Simulation summary

| Crystal | Symmetry | Case | Functional | Remark | Result |
|---|---|---|---|---|---|
| BiSbTe3 | P2/m, #10 | Mo on the Sb site (Mo(Sb)), ordered alloy | DD-RSH-CAM | - | closest molybdenum–tellurium distance, charge state 0 2.84 Å; displacement of Mo from the lattice site in charge state 0 0.22 Å |
| Hf-site Cu in amorphous Hf41Si11N48 | - | mean of the per-site values | PBEsol on r²SCAN geometries | not checked against measurements; a learned potential made the glass; some hops differ from the host atom's; only 2 sites gave a value; sites were chosen for an easy hop of the host's atom | binding energy to a neighboring Hf vacancy (positive = attractive) -0.52 eV; vacancy-hop activation energy relative to Hf self-diffusion (migration barrier difference minus binding energy) -0.80 eV |
| BeCu | Pm-3m, #221 | under [111] uniaxial tensile stress | r2SCAN | past the first instability in r2SCAN | length of the most stretched Cu–Be bond at 27.5% tensile strain 2.950 Å; length of the most stretched Cu–Be bond at 30% tensile strain 3.008 Å |
| zinc-blende GaP | F-43m, #216 | P-on-Ga antisite (P(Ga)), charge -1, spin 1/2, about C3v symmetry, nucleus: Ga with 4 P at 2.35 to 2.36 Å, 6.93 Å from the atom with the most spin, mean of 3 alike | r²SCAN on HSE06 geometries | - | spin-up minus spin-down electron count in the atom's Voronoi cell 0.004 electrons |
| gas-phase silylation reaction PtCl2(CO)2 + SiHCl3 → Pt(SiCl3)Cl(CO)2 + HCl | - | - | PBE0-D3(BJ)//ωB97X-D3(BJ) | not checked against measurements | H(products) − H(reactants) at 298 K -34.1 kJ mol⁻¹ |
| A-La2O3 | - | C on the La site (C(La)), total spin moment of 2 μB in the +3 charge state and 1 μB in the +2 charge state | HISS | the same atoms are lower as another defect; the host also self-traps holes; such values missed their lab check | vertical valence-band-to-defect transition energy, initial charge +3 2.34 eV |
| the gas-phase silylation Co(acac)2 + SiHCl3 → Co(SiCl3)(acac) + Hacac | - | Hacac: acetylacetone (enol), acac: acetylacetonate | r²SCAN-D4//ωB97X-D3(BJ) | not checked against measurements | H(products) − H(reactants) at 298 K 144.1 kJ mol⁻¹ |
| a-As2Se3 | - | reaction Se-Se + H2O → Se-OH + H-Se of one molecule with one Se-Se bond, at one 2.36 Å bond picked for a low product, with the attacked Se bonded to 1 Se and 1 As, and the leaving Se to 1 Se and 1 As at an angle of 108° to the bond | rev-vdW-DF2 on r²SCAN+rVV10 geometries | barely checked against measurements; a learned potential made the glass; other bonds change too; probably about 0.2 eV too low, to judge by coupled cluster on molecules; the highest of 2 saddles; a higher saddle may lie on the way | transition-state energy relative to the gas-phase molecule and pristine glass 1.61 eV; activation energy relative to the molecule's lowest-energy state next to the bond 2.09 eV |
| wurtzite GaN | P63mc, #186 | B–In defect pair (B(Ga)–In(Ga)), charge +1, C1 symmetry, local vibrational mode: the highest of 9 | HSE06 at r²SCAN's lattice | - | vibrational frequency in the harmonic approximation 994 cm-1 |
| amorphous Ga2O3 | - | O atom (bonded to 3 Ga; 2.83 Å from the defect) at an O vacancy (charge +2; the missing O was bonded to 3 Ga; nearest metals Ga at 2.2 Å, Ga at 2.5 Å, Ga at 2.5 Å, Ga at 3.0 Å and Ga at 3.6 Å) | r2SCAN | not checked against measurements; a learned potential made the glass; without the cell's charged background, about 0.2 eV higher per unit of positive charge; with the core hole its sign may differ | initial-state O 1s core-level binding energy shift relative to the O average in the defect-free film -0.08 eV; initial-state O 1s core-level binding energy shift relative to the same atom in the defect-free structure 0.07 eV |
| an extra B atom in amorphous Ti60Ni40 | - | in one cell, at the most stable site, with nearby atoms Ni 2.12, Ni 2.17, Ti 2.32, Ti 2.39, Ti 2.44, Ti 2.45, Ti 2.53, Ti 2.56, Ti 2.59 Å away | r2SCAN | a most stable site has a host atom moved to another place, and a lower one may have been missed; a learned potential made the glass | vibrational frequency ν_min of B (lowest of 3 modes, fixed host) 338 cm-1; middle of the three B normal-mode frequencies in a rigid host 465 cm-1; vibration frequency of the stiffest of the three boron modes in a static host 477 cm-1 |
| V_Ga near the HfO2/GaN(0001) interface | - | Ga-polar (0001) GaN/HfO2 interface 1, 6.1 Å deep in GaN, 4 N neighbours, E_F = E_VBM(GaN), referenced to α-Ga | HISS | one site in one model; a broken-symmetry spin state; a hybrid's energy for a metal is a doubtful reference; not checked against measurements | E_form(q = +1) 6.73 eV |